Calculated properties

Task: estimate the DD-PBE0 on HSE06 geometries result for a pair made of a Si-on-N antisite defect and a N-site vacancy in β-trisilicon tetranitride (charge -1, spin 1/2, on the N site with 3 Si at a mean 1.74 Å and the N site with 3 Si at a mean 1.74 Å, about C1 symmetry, nucleus: Si with 3 N at 1.75 to 1.77 Å, with the most spin) (remark: this charge is never the stable one).
Answer: spin density integrated over the atom's Voronoi cell 0.380 electrons

Task: estimate the hybrid DFT (HSE06) result for W at the Hf position in monoclinic hafnium dioxide (charge +1, spin 1/2, about C1 symmetry, nucleus: Hf with 7 O at 2.04 to 2.28 Å, 3.41 Å from the atom with the most spin).
Answer: spin density integrated over the atom's Voronoi cell 0.006 electrons and N<sub>d</sub>↑ − N<sub>d</sub>↓ in the atom's PAW sphere 0.005 electrons

Q: What does r²SCAN on HSE06 geometries give for a pair made of B at the Si position and N at the O position in α-quartz silicon dioxide in P3<sub>2</sub>21 (charge -1, spin 1/2, about C1 symmetry, nucleus: Si with 3 O at 1.63 Å and 1 N at 1.69 Å, 1.69 Å from the atom with the most spin)?
A: The spin density integrated over the atom's Voronoi cell is 0.019 electrons.

Task: estimate the DD-PBE0 on HSE06 geometries result for a pair made of As at the Si position and a C-site vacancy in 4H-carborundum (4H polytype, charge 0, spin 1/2, on the hexagonal site of Si and the quasi-cubic site of C, about Cs symmetry, nucleus: Si with 3 C at 1.88 Å, with the most spin).
Answer: spin density integrated over the atom's Voronoi cell 0.390 electrons

Task: estimate the r²SCAN on HSE06 geometries result for substitutional Mg in diamond cubic elemental silicon in Fd-3m (charge -1, spin 1/2, about C3v symmetry, nucleus: Si with 3 Si at 2.32 to 2.34 Å and 1 Mg at 2.51 Å, 4.17 Å from the atom with the most spin, mean of 3 alike).
Answer: spin density integrated over the atom's Voronoi cell 0.030 electrons

Task: estimate the hybrid DFT (HSE06) result for interstitial H in rutile TiO2 in P42/mnm (charge 0, spin 1/2, about C1 symmetry, nucleus: Ti with 6 O at 1.88 to 2.02 Å, 2.83 Å from the atom with the most spin).
Answer: spin density integrated over the atom's Voronoi cell 0.105 electrons, atomic s spin population ρ<sub>s</sub> (PAW sphere) 0.002 electrons, p-orbital spin population in the atom's PAW sphere 0.001 electrons and N<sub>d</sub>↑ − N<sub>d</sub>↓ in the atom's PAW sphere 0.105 electrons

Task: estimate the r²SCAN on HSE06 geometries result for N on O's site in wurtzite ZnO in P63mc (charge +1, spin 1, about C1 symmetry, nucleus: Zn with 3 O at 1.93 to 1.96 Å and 1 N at 2.01 Å, 2.01 Å from the atom with the most spin, mean of 2 alike) (remark: this charge is never the stable one).
Answer: spin density integrated over the atom's Voronoi cell 0.039 electrons

Task: estimate the hybrid DFT (HSE06) result for Cu at the Zr position in monoclinic zirconium oxide in P2<sub>1</sub>/c (charge +1, spin 1, about C1 symmetry, nucleus: Zr with 7 O at 2.04 to 2.36 Å, 2.36 Å from the atom with the most spin) (remark: a lower, rearranged state exists).
Answer: spin density integrated over the atom's Voronoi cell -0.017 electrons, atomic s spin population ρ<sub>s</sub> (PAW sphere) -0.003 electrons, p-orbital spin population in the atom's PAW sphere -0.001 electrons and N<sub>d</sub>↑ − N<sub>d</sub>↓ in the atom's PAW sphere -0.014 electrons